First-principles data

formula & space group & case & theory & result \\
\hline
orthorhombic CrMgO$_4$ & Cmcm & native O interstitial (O$_\text{i}$) & r2SCAN with HSE06 band edges & ZPL energy for electron capture by the +1 charge state 2.58 eV; Franck–Condon shift for electron capture at charge +1 1.27 eV; peak photon energy emitted if electron capture by the +1 charge state is radiative 1.31 eV; emission linewidth at 300 K for electron capture by the +1 charge state 0.72 eV \\
zinc-blende AlP & F-43m & P on Al's site & HSE06 hybrid DFT & zero-phonon line for hole capture in charge state +1 1.27 eV; reorganisation energy λ for hole capture by a centre of charge +1 0.33 eV; average vibrational quantum for hole capture by a center of charge +1 43 meV; S (Huang–Rhys, lower bound) for h⁺ capture at q = +1 7.6; classical barrier height E$_b$ for nonradiative h⁺ capture at q = +1 0.68 eV; emission maximum assuming radiative hole capture by a center of charge +1 0.94 eV \\
rhombohedral ZnMgTeSe & R3m & vacant Se site (VSe) & r2SCAN+rVV10 with HSE06 band edges & ZPL energy for electron capture by the +2 charge state 1.56 eV; Franck–Condon shift for electron capture at charge +2 0.92 eV; mean phonon energy of the q → q − 1 electron-capture transition with q = +2 13 meV; HR factor S, lower limit (e⁻ capture, charge state +2) 72.7; configuration-coordinate crossing-point barrier for electron capture by the +2 charge state 0.11 eV; peak photon energy emitted if electron capture by the +2 charge state is radiative 0.64 eV \\
monoclinic V$_2$Te$_2$O$_9$ & P2$_1$/c & Cl substitutional on O (Cl$_\text{O}$), site 4e at 0.19 0.64 0.95 & r2SCAN with HSE06 band edges & zero-phonon line for hole capture in charge state 0 2.14 eV; reorganisation energy λ for hole capture by a centre of charge 0 0.66 eV; average vibrational quantum for hole capture by a center of charge 0 69 meV; S (Huang–Rhys, lower bound) for h⁺ capture at q = 0 9.6; classical barrier height E$_b$ for nonradiative h⁺ capture at q = 0 0.83 eV; emission maximum assuming radiative hole capture by a center of charge 0 1.48 eV \\
Ca4Si2O7F2 & P21/c & interstitial O & r2SCAN with HSE06 band edges & zero-phonon line for hole capture in charge state -1 3.23 eV; reorganisation energy λ for hole capture by a centre of charge -1 2.68 eV \\
InGaAlSb3 & Imm2 & interstitial H & r2SCAN+rVV10 with HSE06 band edges & zero-phonon line for hole capture in charge state 0 0.75 eV; reorganisation energy λ for hole capture by a centre of charge 0 0.31 eV; average vibrational quantum for hole capture by a center of charge 0 141 meV; classical barrier height E$_b$ for nonradiative h⁺ capture at q = 0 0.16 eV \\
hexagonal Sr$_3$SbBO$_3$ & P6$_3$/mmc & Si substitutional on B (SiB) & r2SCAN with HSE06 band edges & zero-phonon line for hole capture in charge state -1 1.66 eV; reorganisation energy λ for hole capture by a centre of charge -1 0.72 eV; average vibrational quantum for hole capture by a center of charge -1 54 meV; classical barrier height E$_b$ for nonradiative h⁺ capture at q = -1 0.30 eV; emission maximum assuming radiative hole capture by a center of charge -1 0.93 eV; FWHM at 300 K of the luminescence from hole capture by a centre of charge -1 0.53 eV \\
stannite SnBeCu$_2$S$_4$ & - & Sb substitutional on Sn (SbSn) & r2SCAN with HSE06 band edges & ZPL energy for electron capture by the +1 charge state 0.71 eV; Franck–Condon shift for electron capture at charge +1 0.23 eV; mean phonon energy of the q → q − 1 electron-capture transition with q = +1 40 meV; HR factor S, lower limit (e⁻ capture, charge state +1) 5.7; configuration-coordinate crossing-point barrier for electron capture by the +1 charge state 0.26 eV; peak photon energy emitted if electron capture by the +1 charge state is radiative 0.49 eV \\